Q: What does r2SCAN meta-GGA give for a (111)-oriented TaN surface (Fm-3m) (17.8 Å slab, cut between atomic planes 1.27 Å apart, with Ta outermost on one side and N on the other, reconstructed in a cell of 3.11 × 5.38 Å, on the side cut with Ta outermost, for the Ta atom 0.81 Å below the outermost atom) (remark: in r2SCAN the structure is unstable, or nearly so, even before it's strained; may depend on the slab's thickness; the slab may have begun to change phase, so it may depend on the thickness; the clean faces are a reconstruction, which may need heat to form; the slab has begun to turn into another phase)?
A: The QTAIM atomic charge is 1.35 e and the minimum Ta-N distance is 1.999 Å.